When the band of the antisymmetric Mo-O stretch of O bonded to Mo (one mode per cell) at the reacting site after the step O-H* + MoO2Cl2 → O-MoO2Cl* + HCl on Si(100)-(2×1):H,OH (one of each per dimer, OH at the same end of every dimer in a row) (cell covering 1.2 square nanometres) is calculated with r2SCAN+rVV10 (remark: the product may have lower forms), the ω_harm is 978 1/cm and the harmonic band position after H → D exchange is 977 1/cm.
We ran DFT (PBEsol) on the band of the twist of CH2 bonded to C and Si (mixed with the rock of CH3 bonded to C; the lower in wavenumber of 2 such; one mode per cell) at the reacting site after the step O-H* + Si(nPr)(OMe)3 → O-Si(nPr)(OMe)2* + MeOH on (101)-oriented alpha-cristobalite SiO2 with 4.9 Q3 Si-OH surface sites per nm² (cell covering 1.6 square nanometres) (remark: such values missed their lab check in r2SCAN+rVV10; the product may have lower forms) and found that its ω_harm is 978 1/cm.
We ran PBEsol at r2SCAN's lattice on C on Si's site next to interstitial H in 4H-SiC in P63mc (4H polytype, charge 0, Cs symmetry, local vibrational mode: the highest of 5, mainly a stretch of C-H) (remark: rough, as the stretch pulls hard on its neighbours) and found that its harmonic vibrational wavenumber is 2670 1/cm.
We ran rev-vdW-DF2 on the band of the rock of SiH3 bonded to N (the lower in wavenumber of 2 such; one mode per cell) at the reacting site after the step N-H* + SiH3(NiPr2) → N-SiH3* + HNiPr2 on (0001) surface of β-Si3N4 bearing 6.0 NH2 and 6.0 NH per square nanometer (cell covering 1.5 square nanometres) (remark: such values missed their lab check in r2SCAN+rVV10; the product may have lower forms) and found that its ω_harm is 710 1/cm.
We ran rev-vdW-DF2 on the band of the antisymmetric C-H stretch of CH3 bonded to Si (6 modes per cell) at the reacting site after the step SiMe3(NMe2) → SiMe3* + NMe2* on pristine m-HfO2(-111) surface (cell covering 1.3 square nanometres) (remark: such values missed their lab check in r2SCAN+rVV10; the product may have lower forms) and found that its intensity-weighted centroid of the harmonic frequencies is 3007 1/cm.
We ran PBEsol at r2SCAN's lattice on hydrogen at an interstitial site in anatase TiO2 (charge +1, Cs symmetry, local vibrational mode: the 2nd highest of 2, a bend or wag of H across its bond to O) (remark: may lie within the host's longitudinal optical band) and found that its harmonic vibrational wavenumber is 866 1/cm.
When gaseous RuOCl2 (name: dichlorooxoruthenium) is calculated with ωB97X-D3(BJ) (remark: a ground state's spin is unsure), the harmonic frequency 1 of 6 (lowest to highest) is 110 1/cm, the harmonic frequency 2 of 6 (lowest to highest) is 151 1/cm, the harmonic frequency 3 of 6 (lowest to highest) is 198 1/cm, the harmonic frequency 4 of 6 (lowest to highest) is 413 1/cm, the harmonic frequency 5 of 6 (lowest to highest) is 435 1/cm and the harmonic frequency 6 of 6 (lowest to highest) is 1093 1/cm.
We ran DFT (r2SCAN) on Ca on Al's site next to interstitial H in alpha-Al2O3 in R-3c (charge +1, C1 symmetry, local vibrational mode: the 3rd highest of 3, a bend or wag of H across its bond to O) and found that its harmonic vibrational wavenumber is 1026 1/cm and its ω_harm (¹⁶O→¹⁸O, one O at 0.99 Å from defect H) is 1022 1/cm.
When the band of the symmetric N-H stretch of weakly hydrogen-bonded NH2 bonded to Al and Mo (one mode per cell) at the reacting site after the step N-H* + MoO2Cl2 → N-MoO2Cl* + HCl on saturated AlN(10-10) with one Al–NH2 bond per topmost Al and one N–H bond per topmost N (cell covering 0.9 square nanometres) is calculated with rev-vdW-DF2 (remark: the product may have lower forms), the ω_harm is 3267 1/cm.
We ran DFT (PBEsol) on the band of the Si-O stretch of OH bonded to Si (mixed with the motion of the slab's own bonds; the higher in wavenumber of 2 such; 3 modes per cell) on NH2/OH/NH-terminated amorphous Si2N2O (1.7, 3.4 and 3.4 groups/nm², respectively) (cell covering 1.2 square nanometres) (remark: such values missed their lab check in r2SCAN+rVV10; one small patch, and a learned potential made the glass) and found that its intensity-weighted centroid of the harmonic frequencies is 937 1/cm.
We ran ωB97X-D3(BJ) on gaseous WF2⁻ (quartet, anion of: tungsten difluoride) (remark: a ground state's spin is unsure) and found that its harmonic frequency 1 of 4 (lowest to highest) is 42 1/cm, its harmonic frequency 2 of 4 (lowest to highest) is 114 1/cm, its harmonic frequency 3 of 4 (lowest to highest) is 546 1/cm and its harmonic frequency 4 of 4 (lowest to highest) is 580 1/cm.
We ran ωB97X-D3(BJ) on gaseous PdO2 (name: palladium dioxide) (remark: a ground state's spin is unsure) and found that its harmonic frequency 1 of 4 (lowest to highest) is 141 1/cm, its harmonic frequency 2 of 4 (lowest to highest) is 162 1/cm, its harmonic frequency 3 of 4 (lowest to highest) is 574 1/cm and its harmonic frequency 4 of 4 (lowest to highest) is 670 1/cm.
When the band of the bend of GeH bonded to three Ge (2 modes per cell) at the reacting site before the step SiH2Cl2(g) → SiHCl2* + H* (at two bonded surface atoms (bare Ge and bare Ge)) on otherwise H-terminated Ge(110) (cell covering 1.4 square nanometres) is calculated with DFT (PBEsol), the intensity-weighted centroid of the harmonic frequencies is 545 1/cm.
When phosphorus on the nitrogen site paired with calcium on the gallium site in wurtzite GaN in P63mc (charge +1, C1 symmetry, local vibrational mode: the 2nd highest of 3, in a phonon gap) is calculated with DFT (r2SCAN) (remark: its lab check passed, but had no case like this), the harmonic vibrational wavenumber is 454 1/cm and the harmonic LVM frequency for ¹⁵N instead of ¹⁴N at one nitrogen located 1.82 Å from the defect phosphorus is 444 1/cm.
We ran HSE06 at r2SCAN's lattice on hydrogen at an interstitial site paired with sulfur on the oxygen site in wurtzite ZnO (charge +1, Cs symmetry, local vibrational mode: the 3rd highest of 4 found about its light atoms, a bend or wag of H across its bond to O) (remark: further local modes may be missing) and found that its harmonic vibrational wavenumber is 766 1/cm.